Calculated properties

surface reaction AlH(CH$_{3}$)$_{2}$* + NiCl$_{2}$* ⟶ AlH(CH$_{3}$)$_{2}$Cl* + NiCl* on the Al-terminated Ni$_{2}$Al$_{3}$(10$\bar{1}$1) slab / r²SCAN+rVV10//rev-vdW-DF2 (remark: this method puts whole depositions too far uphill) / reaction energy at infinite separation of the adsorbed species -0.06 eV
HfO$_{2}$($\bar{1}$11) (monoclinic, fluorinated surface, 18.3 F/nm²), ligand transfer F* + AlCl(CH3)2 → Cl* + AlF(CH3)2, which hands Cl to a top Hf atom (originally bonded to 5 F and 3 O), 1.31 nm² cell / ωB97M-V//r²SCAN+rVV10 (remark: not checked against measurements; the ligand ends on another atom; the starting site has a lower form; the surface is metastable, as it has a lower form) / reaction energy from the strongest-bound state located to the separated products 1.87 eV
the reaction Ir(cyclo[CH2CHCHCHCHCH])(MeCp)* → Ir(MeCp)* + cyclo[CH2CHCHCHCHCH]* on Ir(100) / optB88-vdW//rev-vdW-DF2 (remark: this method puts whole depositions too far uphill; a bond is so stretched that an adsorbate may be little more than its pieces; an adsorbate's ring lies on the surface, and has nearly left its metal) / reaction energy at infinite separation of the adsorbed species -1.00 eV
OH-terminated α-cristobalite SiO$_{2}$(101) with 4.9 OH nm⁻² as single silanols, reaction Ga-O-H* + SiMe3(NMe2) → Ga-O-SiMe3* + HNMe2 (next cycle's ligand exchange; following O-H* + GaMe3 → O-GaMe2* + CH4 and then O-GaMe2* + H2O → O-GaMe(OH)* + CH4 and then O-GaMe(OH)* + H2O → O-Ga(OH)2* + CH4; the grafted Ga is bonded to one O and one OH of the surface), 1.63 nm² cell / r²SCAN+rVV10 (remark: not checked against measurements; the starting surface has a lower form) / reaction energy from separated reactants to separated products -0.74 eV / ΔE from infinitely separated reactants to infinitely separated products for the best of the sites tested -0.92 eV / net energy change for adsorption plus surface reaction, starting from separated reactants and excluding product desorption -1.14 eV / ΔE for desorption of the volatile product 0.40 eV